First-principles data

- (01-12) surface of α-AlF3 at its hexacoordinate site, ligand transfer F* + SiCl4 → Cl* + SiFCl3, which hands Cl to a top Al atom (originally bonded to 6 F; already with 1 Cl in place of as many F), simulation cell with a 1.92 nm² cross-section parallel to the surface: r2SCAN+rVV10 (remark: the product has a lower form) length of the new Cl-Al bond in the product 2.14 Å